Computed values

formula, symmetry, case, functional, remark, result
reaction SiCl* → Cl* + Si* on Ru/Si-terminated CsCl-type RuSi(110), -, -, RPBE//rev-vdW-DF2, -, activation barrier from the adsorbed reactant 1.05 eV
oxygen vacancy defect in an amorphous HfO2 capacitor with top and bottom TiN(111) electrodes and 5.2 more oxygen atoms per nm², -, "N = 8.6×10¹³ cm⁻², a-HfO2 site coordinated to 3 Hf, 7.3 Å from the electrode's outermost plane at interface 1", r2SCAN meta-GGA, one site in one model; another charge is nearly as low, "shortest distance across the vacancy, Hf-Hf 3.00 Å"
unimolecular decomposition of MoBr2(CO)2(g) to MoBr(CO)2(g) and Br(g), -, -, ωB97M-V//ωB97X-D3(BJ), not checked against measurements; a ground state's spin is unsure, bond dissociation energy at 0 K 3.33 eV
subsurface interstitial C under the Ir(100) surface, -, "1.7 C atoms/nm², most stable site 2.15 to 4.3 Å deep", RPBE on rescaled rev-vdW-DF2 geometries, "the same calculation in rev-vdW-DF2 missed its lab check on pure metals; the real surface reconstructs, unlike this one", "absorption energy (C taken from gaseous CH4 minus 2 H2, negative if exothermic) 3.67 eV; energy relative to C on the surface 2.43 eV"
gaseous PtCl(CO)⁺, -, "singlet, cation of: carbonylchloroplatinum", ωB97X-D3(BJ), -, Hirshfeld charge on the Pt atom 0.69 e; Hirshfeld charge on the Cl atom 0.03 e; Hirshfeld charge on the carbonyl ligand 0.28 e
"Al,Gd-codoped polar orthorhombic (Pca2_1) HfO2 with Al on 3.12% and Gd on 3.12% of the cation sites and compensating vacancies on 1.56% of the O sites", -, "zero external stress, random alloy modelled by one Hf30AlGdO63 SQS", DFT-LDA, not checked against measurements, Hill bulk modulus 222 GPa; Hill shear modulus 108 GPa
Cl on O's site in amorphous In-Ga-Zn oxide (In:Ga:Zn = 4:2:3), -, "at an O site originally bonded to In at 2.10 Å, In at 2.11 Å, In at 2.18 Å, Fermi level at the conduction band minimum, against ½Cl2 and ½O2", HSE06 (relaxed in HSE06), a learned potential made the glass; not checked against measurements; one site in one model; may include the glass's own relaxation; includes a lasting rearrangement of the glass, formation energy (charge -1) 3.51 eV
beta-Si3N4, -, "C_{Si}-C_{Si} associate, charge +1, spin 1/2, about Cs symmetry, nucleus: N with 1 C at 1.53 Å and 2 Si at 1.76 to 1.77 Å, 2.41 Å from the atom with the most spin, mean of 2 alike", PBEsol on HSE06 geometries, "the sign means little, as η is near 1", quadrupole coupling eQVzz/h of ¹⁴N -3.69 MHz
antiparallel bilayer PtS2 sliding from AbC AcB to AbC BaC stacking, -, "2 GPa pressure applied perpendicular to the layers, first letter is the lowest site, anion sites in capitals", rev-vdW-DF2, not checked against measurements; sensitive to the choice of valence shells, energy of a shear domain wall (Frenkel-Kontorova model) 1.191 eV/nm; energy of a tensile domain wall (Frenkel-Kontorova model) 1.979 eV/nm; width of a tensile domain wall (Frenkel-Kontorova model) 3.79 nm
monoclinic ZrO2, No. 14, "point defect Pd_{Zr}, charge state -2", r2SCAN meta-GGA, -, Bader charge of Zr (one atom 3.2 Å from the defect's centre) 2.65 e; Bader charge of O (one atom 3.2 Å from the defect's centre) -1.31 e; Bader charge of Zr (mean over 4 atoms 3.6 Å from the defect's centre) 2.65 e; Bader charge of Zr (mean over 2 atoms 4.1 Å from the defect's centre) 2.65 e; Bader charge of Zr (one atom 4.6 Å from the defect's centre) 2.64 e
neutral complex [MnF(OH)(H2O)4] in water, -, "geometry: octahedral, multiplicity: 6", ωB97M-V/SMD//B3LYP-D4 with 12 explicit outer waters, -, total intrinsic atomic orbital charge on the outer waters 0.03 e
amorphous SiO2 with 4.1 OH per nm², -, "tetrakis(dimethylamido)hafnium adsorbed on a full inhibitor layer of methanesulfonic acid (bound by MeSO3H + OH* → CH3SO3* + H2O; 3.4 per nm²), 1.45 nm² cell", r²SCAN+rVV10, "one patch of a glass that a learned potential made; the adsorbed precursor has a lower state, perhaps behind a barrier; the slab has a lower form", shortest distance from the molecule's Hf to an inhibitor's O 2.51 Å; height of the precursor's Hf above the undisturbed layer's top heavy atom 1.5 Å; net Bader charge of the adsorbed molecule 0.05 e
CF3⁻ formation via the gas-phase ion-pair process In(CF3) + e → CF3⁻ + In⁺ + e, -, -, ωB97M-V//ωB97X-D3(BJ), not checked against measurements, thermochemical threshold energy at 0 K 6.43 eV
(110)-oriented rutile TiO2 with a bare surface, -, "etch step CH3F(g) → CH3 (on 1 O) + F (on 1 Ti) (CH3F breaking its C-F bond), A = 1.15 nm² per surface cell", transition-state theory on r²SCAN+rVV10, not checked against measurements; sensitive to the slab's thickness, "log10 of the rate of crossing the barrier in s⁻¹ (from the gas at 1 Torr, per free site, 250 °C) -8.7; log10 of the rate of crossing the barrier in s⁻¹ (from the gas at 1 Torr, per free site, 600 °C) -4.4; log10 of the rate constant of crossing the barrier in s⁻¹ (from the adsorbed state, 25 °C) -17.8; log10 of the rate constant of crossing the barrier in s⁻¹ (from the adsorbed state, 250 °C) -5.1; log10 of the rate constant of crossing the barrier in s⁻¹ (from the adsorbed state, 600 °C) 1.7"
hydrogen interstitial defect in amorphous In-Ga-Zn oxide of metal composition In:Ga:Zn = 3:2:1, -, avg. over sites, DD-PBE0, a learned potential made the glass; not checked against measurements, "lowest single-hop barrier (charge +1, the proton moves to another O) 0.67 eV"
Be-doped polar orthorhombic Hf0.5Zr0.5O2 (Pca2₁) with Be on 6.25% of cation sites and charge-compensating vacancies on 3.12% of O sites, -, "no applied stress, random alloy modelled by one Hf15Zr15Be2O62 SQS, single-domain, axis convention: 1 the longest axis, 3 parallel to P on the fluorite-referenced branch", r2SCAN meta-GGA, not checked against measurements, piezoelectric constant e33 -0.58 C/m²; piezoelectric constant e31 -1.16 C/m²; piezoelectric constant e32 -1.00 C/m²; piezoelectric constant e15 -0.05 C/m²; piezoelectric constant e24 0.73 C/m²
"Ru (0001), bare", -, "C6H6 adsorbed, slab cell with a surface area of 1.01 nm²", optB88-vdW//r²SCAN+rVV10, not checked against measurements, molecular adsorption energy (negative if bound) -2.13 eV
aluminum nitride (AlN), No. 186, "ordered alloy formed by replacing 1 out of every 8 Al atoms with Mg, wurtzite phase, neutral Al7MgN8 cell with P3m1 symmetry, under uniaxial tensile stress in the [0001] direction", DFT (PBEsol), -, true tensile stress (at 1% tensile strain) 2.24 GPa; true tensile stress (at 2.5% tensile strain) 6.11 GPa; true tensile stress (at 5% tensile strain) 13.2 GPa; true tensile stress (at 7.5% tensile strain) 20.5 GPa; true tensile stress (at 10% tensile strain) 27.4 GPa; true tensile stress (at 12.5% tensile strain) 33.2 GPa
isolated neutral B–Na diatomic system, -, "vs. Ecm, classical scattering on the repulsive part of V(r), lowest state found", scalar-relativistic CCSD(T), not checked against measurements, momentum-transfer cross section (at 100 eV) 1.43 Å²; momentum-transfer cross section (at 300 eV) 0.722 Å²; momentum-transfer cross section (at 1000 eV) 0.273 Å²; momentum-transfer cross section (at 3000 eV) 0.0877 Å²
the gas-phase ion-pair formation e⁻ + n-C6H14 → CH3CH2CH2CH2CH2⁺ (rearranged) + CH3⁻ + e⁻, -, parent molecule: hexane, PBE0-D3(BJ)//ωB97X-D3(BJ), not checked against measurements, thermochemical threshold energy at 0 K 10.65 eV
the gas-phase dissociative ionization e⁻ + SMe → H2CS⁺ + H + 2 e⁻, -, parent molecule: methanethiyl radical, r²SCAN-D4//ωB97X-D3(BJ), not checked against measurements, thermochemical threshold energy at 0 K 11.48 eV
solid Mo(C5Me5)(CH2SiMe3)O2 (CH2SiMe3 has SMILES C[Si](C)(C)[CH2-]), -, "molecular crystal, space group Pnma, 4 formula units per primitive cell, hypothetical packing copied from the W analogue", PBE0-D4//rev-vdW-DF2, the same calculation in rev-vdW-DF2 missed its lab check on differences between like compounds, static sublimation energy (no vibrations) 111.2 kJ/mol; sublimation enthalpy at 298 K (estimated as the static energy minus 2RT) 106.2 kJ/mol; D4 dispersion part of the static sublimation energy 116.3 kJ/mol
fluorinated m-HfO2(-111) with 18.3 F/nm², -, "ligand transfer F* + HI → I* + HF, which hands I to a top Hf atom (originally bonded to 5 F and 3 O), A = 1.31 nm² per surface cell", RPBE//r²SCAN+rVV10, "r2SCAN+rVV10 missed its lab check on barriers; a lower path may exist; the starting site has a lower form; the surface is metastable, as it has a lower form", "activation barrier (from the adsorbed state) 1.35 eV; transition-state energy (relative to the separated reactants) 1.63 eV; reverse barrier (from the adsorbed products) 0.24 eV; overall barrier (largest rise from any state to a later one, desorption included) 1.63 eV"
amorphous InGaZnO4 of low density (5.24 g/cm³), -, "H atom (of a hydroxyl; nearest O at 0.966 and 2.88 Å; its O has Zn at 2.03 Å (which has 4 O), Zn at 2.08 Å (4 O), Zn at 2.10 Å (4 O)) at interstitial H (charge +1; as a hydroxyl; nearest metals Zn at 2.7 Å, Zn at 2.7 Å, Zn at 2.7 Å, Zn at 3.5 Å and In at 3.8 Å)", HSE06 on r²SCAN geometries, "such values missed their lab check, which had only other elements; a learned potential made the glass", quadrupole coupling C_Q of ²H 0.302 MHz; field-gradient asymmetry η 0.01
Ta(C2H5)Cl4(a) → TaCl4(a) + C2H5(a) at the Al-terminated Al3Ta(110) surface, -, -, optB88-vdW//rev-vdW-DF2, the same calculation in rev-vdW-DF2 missed its lab check, activation barrier from the adsorbed reactant 0.39 eV
Si dangling bond back-bonded to two Si and one O near the interface of the Hf0.5Zr0.5O2/SiO2/Si(001) stack, -, "0.6 Å into the Si from interface 1, the upper (001) face of Si against SiO2, Fermi level at the VBM of Si, against H2 molecules", HSE06 hybrid DFT, one site in one model; not checked against measurements, formation energy from the H-passivated site (charge +1) 0.84 eV; formation energy from the H-passivated site (charge 0) 1.25 eV; formation energy from the H-passivated site (charge -1) 2.61 eV
bilayer of α-In2Se3-type In2S3 (fourfold side up) on α-In2Se3-type In2S3 (fourfold side down) in AbBcA CaBbC stacking, -, "stacking listed bottom to top, anions in uppercase", optB86b-vdW, not checked against measurements; sensitive to the choice of valence shells, energy relative to AbBcA BcAaB stacking 7.97 meV per unit cell; interlayer spacing between the facing atomic planes 2.938 Å
D022 Al3Hf, -, -, RPBE + Boltzmann transport with electron-phonon scattering, the same calculation in r2SCAN missed its lab check, "phonon-limited resistivity at 295 K (along a) 10.3 μΩ cm; phonon-limited resistivity at 295 K (along c) 11.1 μΩ cm; phonon-limited resistivity at 295 K (from the conductivity's mean over directions) 10.5 μΩ cm; electron mean free path at 295 K, as ρλ over the phonon-limited resistivity 14.7 nm"
gas-phase dissociation CoCp(N2)⁻ → Co(N2)⁻ + Cp, -, -, ωB97M-V//ωB97X-D3(BJ), not checked against measurements; spin-contaminated, dissociation energy at 0 K 3.48 eV
loss of SH from Se(SH)2 to give Se(SH) in the gas phase, -, -, PBE0-D3(BJ)//ωB97X-D3(BJ), not checked against measurements, bond dissociation energy at 0 K 2.18 eV
gas-phase reaction Hf(CH3)2Cp2 + Si(OH)(OSiH3)3 → Hf(OSi(OSiH3)3)(CH3)Cp2 + CH4, -, second reactant: a molecular model of a lone silanol; surface modeled: silica, ωB97X-D3(BJ), -, reaction entropy at 298 K and 1 bar -84.1 J/(mol K); zero-point contribution to the reaction enthalpy 3.7 kJ/mol
La-doped polar orthorhombic Hf0.5Zr0.5O2 (Pca2₁) with La on 6.25% of cation sites and charge-compensating vacancies on 1.56% of O sites, -, "(001)-oriented film, ε = +1% (biaxial), one Hf15Zr15La2O63 special quasirandom structure, monodomain, x1 along the long cell axis, x3 along P referenced to fluorite", r²SCAN+rVV10, not checked against measurements, piezoelectric constant e33 -1.81 C/m²; piezoelectric constant e31 -2.15 C/m²; piezoelectric constant e32 -1.82 C/m²; piezoelectric constant e15 -0.46 C/m²; piezoelectric constant e24 0.53 C/m²